| crystal | case | functional | remark | result |
|---|---|---|---|---|
| amorphous Ga-Zn oxide (Ga:Zn = 1:5) | Zn atom (neighbours O at 2.00, 2.08 and 2.19 Å; H at 1.69 Å; nearest metal Zn at 2.71 Å; 1.69 Å from the defect) at an O vacancy with one H 2.8 Å away (charge -1; as H on metal; the missing O was bonded to 1 Ga and 2 Zn; the metals nearest to the vacant site are Zn at 1.5 Å, Ga at 1.6 Å, Zn at 1.9 Å, Zn at 3.2 Å and Zn at 3.5 Å) | LAK ΔSCF on r²SCAN geometries | not checked against measurements; a learned potential made the glass; metals trap two of the electrons, and in HSE06 such forms are almost never as stable as charge +1; without the cell's charged background, about 0.2 eV higher per unit of positive charge | Zn 2p chemical shift in binding energy, referenced to the average of all Zn sites in the defect-free film 0.13 eV |
| amorphous ternary oxide containing indium and zinc in a mole ratio of 5 to 1 | metal atom (of those within 4 Å) whose 1s level changes most at interstitial H (charge +1) | HSE06 ΔSCF on r²SCAN geometries | not checked against measurements; a learned potential made the glass; without the cell's charged background, about 0.2 eV higher per unit of positive charge; some sites include a lasting rearrangement of the glass | mean Zn 2p core-level binding-energy shift over 7 Zn sites (relative to the Zn mean in the defect-free film) 0.19 eV; Zn 2p CLS (min. of 7 Zn sites, site BE minus average Zn BE in the defect-free film) -0.38 eV; Zn 2p chemical shift with respect to the average Zn 2p binding energy in the defect-free film, highest of 7 sites where that atom is zinc 0.59 eV |
| amorphous indium gallium zinc oxide with an atomic ratio of In:Ga:Zn = 3:1:1 | Zn atom (neighbours O at 1.88, 1.91, 2.03 and 2.13 Å; nearest metal Ga at 3.01 Å), quenched, defect-free, sample ID 8 | LAK ΔSCF on r²SCAN geometries | not checked against measurements; a learned potential made the glass | Zn 2p chemical shift in binding energy, referenced to the average of all Zn sites in the defect-free film 0.19 eV |
| amorphous In-Ga-Zn oxide (In:Ga:Zn = 10:1:1) | Zn atom (neighbours O at 1.89, 1.98, 1.99 and 1.99 Å; nearest metal In at 3.03 Å), defect-free, quenched sample 7 | r²SCAN ΔSCF | not checked against measurements; a learned potential made the glass | Zn 2p chemical shift in binding energy, referenced to the average of all Zn sites in the defect-free film 0.33 eV |